Calculated properties

crystal	theory	remark	log10 of the forward rate constant in s⁻¹ (200 °C)	log10 of the forward rate constant in s⁻¹ (300 °C)	log10 of the forward rate constant in s⁻¹ (400 °C)	log10 of the backward rate constant in s⁻¹ (300 °C, per site at unit coverages)
the reaction CH3C(CH2)O* → CH3CCH2* + O* on Mo(110)	harmonic transition-state theory on optB88-vdW//rev-vdW-DF2	the same calculation in rev-vdW-DF2 missed its lab check on barriers	7.1	8.2	9.0	-5.6